DFT results

Compound, Case, Functional, Remark, Hf(film)–W(electrode) contacts per unit interface area [per nm²], Shortest Hf(film)–W(electrode) distance [Å], Mean contact distance between the film's hafnium and the electrode's tungsten atoms [Å]
ferroelectric o-phase (Pca21) Hf0.5Zr0.5O2 (001) layer between two grounded W (110) contacts, "8 cation planes thick, ordered alloy, bcc W strained to fit the film, abrupt single-domain model, polarization counted from cubic fluorite, with 1/2 H added for each outermost cation at its top interface, polarized away from the top interface, at the interface that the polarization points toward", r2SCAN+rVV10, not checked against measurements, 15.1, 2.85, 3.31